Ga8 La1 Pd2 Ru6 [I4/mmm]; a learned potential, quasi-harmonic to first order, on a structure that the potential relaxed and DFT didn't; orientationally averaged coefficient of linear thermal expansion α at 300 K from a machine-learned interatomic potential: 10.9 10⁻⁶/K; average linear CTE (300–1000 K, MLIP): 11.4 10⁻⁶/K; Grüneisen parameter γ at 300 K (MLIP): 2.09; thermal pressure coefficient at 300 K from a machine-learning potential: 5.36 MPa/K; linear thermal expansion coefficient along the a axis at 300 K from a machine-learning potential: 8.1 10⁻⁶/K; linear thermal expansion coefficient along the b axis at 300 K from a machine-learned potential: 8.1 10⁻⁶/K